Calculated properties

We ran DFT-PBE on Ta5Fe4Sn4 (I4/m, No. 87) and found that its net magnetic moment μ is 0.67 μB per atom. When CoAg (R-3m, No. 166) is calculated with DFT-r2SCAN, the net magnetic moment μ is 0.91 μB per atom. When Mn2GaAl2Pb (P4mm, No. 99) is calculated with r2SCAN+rVV10, the net magnetic moment μ is 0.99 μB per atom. When a two-dimensional (2D) nanosheet of chromium sulfide bromide (+2.4% in-plane uniaxial strain perpendicular to the shortest lattice vector) is calculated with PBE+U, the net magnetic moment μ is 1.00 μB per atom. When LiNbO3-type InFeO3 (R3c) (+2% biaxial strain in the (11-20) plane) is calculated with LAK (remark: not the ground state), the net magnetic moment μ is 1.00 μB per atom. We ran DFT-PBE on PdCo (R-3m, No. 166) and found that its net magnetic moment μ is 1.08 μB per atom. Measurements on PdCo (Fm-3m) find a saturation moment per atom of 1.16 μB (extrapolated to 0 K and infinite field, magnetic induction). We ran optB88-vdW on RuCo3 (R-3m) (-2% biaxial strain in the (0001) plane) and found that its net magnetic moment μ is 0.96 μB per atom. When a two-dimensional (2D) nanosheet of iron thiogallate (ε_biax = +0.75% in plane) is calculated with PBE+rVV10L, the net magnetic moment μ is 0.55 μB per atom. When LiMn2O2F3 (Cmcm, No. 63) is calculated with DFT-r2SCAN, the net magnetic moment μ is 0.00 μB per atom. We ran DFT-HSE06 on In2Mn2N3Cl3 (P-6m2, No. 187) (same cell size and shape as Y2Mn2N3Cl3) and found that its net magnetic moment μ is 0.76 μB per atom. We ran DFT-PBE on Fe3Pt6Ni2Ag (C2/m) (+1.2% biaxial strain in the (010) plane) and found that its net magnetic moment μ is 1.12 μB per atom. When Cs2VPbCl6 (Fm-3m, No. 225) (same cell size and shape as Cs2VPbBr6) is calculated with LAK, the net magnetic moment μ is 0.30 μB per atom. When Ba2SrCo3O6 (P6322) is calculated with DFT-r2SCAN, the net magnetic moment μ is 0.00 μB per atom. We ran WC on EuBi3 (P4/mmm, No. 123) (-0.75% (001) biaxial strain) and found that its net magnetic moment μ is 0.00 μB per atom. When MnGa4 (Im-3m, No. 229) (-1.2% (001) biaxial strain) is calculated with DFT-PBEsol, the net magnetic moment μ is 0.00 μB per atom. We ran DFT-r2SCAN on NbReSSe3 (P3m1, No. 156) and found that its net magnetic moment μ is 0.01 μB per atom.